TaSi2 (0001) deposited on Cu (100), coincidence cell 4 by r2SCAN+rVV10 => work of separation 3.40 J/m^2, closest atomic contact across the interface 2.29 angstrom, contact potential -0.397 eV
Pnma InSbS3(001) on C2/c Nb2O5(100) by r2SCAN+rVV10 => work of separation 0.377 J/m^2, closest atomic contact across the interface 2.63 angstrom, interface dipole (ID) -0.356 eV
Ca2SiO4 (100) deposited on RbBr (110) by r2SCAN+rVV10 => work of separation 1.15 J/m^2, closest atomic contact across the interface 2.86 angstrom, interface dipole (ID) -0.491 eV
Pt2Si (101) deposited on YIr2 (111) by r2SCAN+rVV10 => work of separation 3.16 J/m^2, closest atomic contact across the interface 2.42 angstrom, contact potential 1.44 eV
AlInN2 (010) [wurtzite (10-10)] deposited on TaON (100) by r2SCAN+rVV10 => work of separation 0.705 J/m^2, closest atomic contact across the interface 2.20 angstrom, interface dipole (ID) -0.818 eV
Cmcm HfGe2(010) on Fm-3m Cu(111), fit 3 by r2SCAN+rVV10 => work of separation 2.95 J/m^2, closest atomic contact across the interface 2.50 angstrom, contact potential -1.05 eV
P4/mbm RbAlF4(001) on Pnma SrCO3(101) by r2SCAN+rVV10 => work of separation 0.401 J/m^2, closest atomic contact across the interface 2.71 angstrom, interface dipole (ID) -1.01 eV
Ni3S2 (10-11) deposited on Ru (10-10) by r2SCAN+rVV10 => work of separation 3.04 J/m^2, closest atomic contact across the interface 2.32 angstrom, contact potential -0.108 eV
P-3m1 CaCd2As2(0001) on Fm-3m Cs2TeBr6(111) by r2SCAN+rVV10 => work of separation 0.381 J/m^2, closest atomic contact across the interface 3.03 angstrom, interface dipole (ID) 0.454 eV
CaO (100) deposited on AlInP2 (100) [zincblende (110)] by r2SCAN+rVV10 => work of separation 0.760 J/m^2, closest atomic contact across the interface 1.83 angstrom, interface dipole (ID) -2.90 eV
RbNdS2 (0001) deposited on Ge (110) by r2SCAN+rVV10 => work of separation 0.269 J/m^2, closest atomic contact across the interface 3.59 angstrom, interface dipole (ID) -2.65 eV
LaRh2 (110) deposited on CdTe (110) by r2SCAN+rVV10 (remark: this method failed a lab check: work of separation) => work of separation 1.77 J/m^2
hexagonal Co (10-10) deposited on LiPd (10-11) by r2SCAN+rVV10 => work of separation 2.87 J/m^2, closest atomic contact across the interface 2.39 angstrom, contact potential 1.13 eV
Na (110) deposited on NbSe3 (10-1) by r2SCAN+rVV10 => work of separation 1.13 J/m^2, closest atomic contact across the interface 2.77 angstrom, contact potential -1.83 eV
AgCl (110) deposited on AlN (11-20) by r2SCAN+rVV10 => work of separation 1.30 J/m^2, closest atomic contact across the interface 2.17 angstrom, interface dipole (ID) -0.483 eV
P-3m1 BaMg2Bi2(10-11) on P63/mmc Na3P(10-11), fit 3 by r2SCAN+rVV10 => work of separation 0.849 J/m^2, closest atomic contact across the interface 2.49 angstrom, interface dipole (ID) 1.18 eV
Mo (110)/zircon-type HfSiO4 (101) interface by r2SCAN+rVV10 (remark: this method failed a lab check: a work of adhesion's change between two substrates) => work of separation 1.73 J/m^2, effective work of adhesion min(W_sep, 2γ_metal) 1.73 J/m^2, equilibrium contact angle 119 degrees
P63/mmc Zn(0001) on P213 RhSi(110) by r2SCAN+rVV10 => work of separation 1.84 J/m^2, closest atomic contact across the interface 2.37 angstrom, contact potential -0.736 eV
Pbcm PbO(100) on Pnma YScO3(110) by r2SCAN+rVV10 => work of separation 0.482 J/m^2, closest atomic contact across the interface 2.44 angstrom, interface dipole (ID) 0.269 eV
SrTiO3 (100) deposited on RbF (100), coincidence cell 2 by r2SCAN+rVV10 => work of separation 0.579 J/m^2, closest atomic contact across the interface 1.95 angstrom, interface dipole (ID) 2.18 eV
Im-3m Ta(110) on P-31m CdAs2O6(10-12) by r2SCAN+rVV10 (remark: this method failed a lab check: work of separation) => work of separation 4.80 J/m^2
AuSn4 (010) deposited on Au (100) by r2SCAN+rVV10 => work of separation 1.61 J/m^2, closest atomic contact across the interface 2.88 angstrom, contact potential -0.838 eV
FeGa3 (101) deposited on TiO2 (100) (P4_2/mnm) by r2SCAN+rVV10 => work of separation 1.08 J/m^2, closest atomic contact across the interface 1.91 angstrom, interface dipole (ID) -1.14 eV
InSbS3 (001) deposited on InSb (111)A by r2SCAN+rVV10 => work of separation 0.302 J/m^2, closest atomic contact across the interface 2.75 angstrom, interface dipole (ID) 0.298 eV
Al (111) deposited on Nb3Si2 (111), coincidence cell 3 by r2SCAN+rVV10 => work of separation 3.39 J/m^2, closest atomic contact across the interface 2.51 angstrom, contact potential 0.144 eV
InGaP2 (100) [zincblende (110)] deposited on Si (110), coincidence cell 3 by r2SCAN+rVV10 => work of separation 2.75 J/m^2, closest atomic contact across the interface 2.26 angstrom, interface dipole (ID) -0.0129 eV
Ca (100) deposited on Ca2Ge (001) by r2SCAN+rVV10 (remark: this method failed a lab check: work of separation) => work of separation 0.967 J/m^2
I4/mmm Ca4P2O(001) on Fm-3m SrF2(110), fit 2 by r2SCAN+rVV10 => work of separation 0.710 J/m^2, closest atomic contact across the interface 2.30 angstrom, interface dipole (ID) 1.65 eV
TiN (100) deposited on AgCl (100) by r2SCAN+rVV10 (remark: this method failed a lab check: work of separation) => work of separation 1.06 J/m^2
Ca2Si (001) deposited on MgSe (100) by r2SCAN+rVV10 => work of separation 0.796 J/m^2, closest atomic contact across the interface 2.61 angstrom, interface dipole (ID) -0.716 eV
I4/mmm In(101) on Pca21 Bi2MoO6(110) by r2SCAN+rVV10 (remark: this method failed a lab check: work of separation) => work of separation 0.540 J/m^2
GaAs (111)B deposited on La2O2Se (0001) by r2SCAN+rVV10 => work of separation 0.980 J/m^2, closest atomic contact across the interface 1.82 angstrom, interface dipole (ID) 0.965 eV